Simulation summary

Calculations on AlGaInP3 in No. 156 with GGA-PBEsol yield a minimum optical phonon frequency ω_min at the Γ point (imaginary modes negative) of 59.33 1/cm.
Calculations on Al5As3PSb in No. 160 with GGA-PBEsol yield a conduction-band effective mass of 0.33 m0.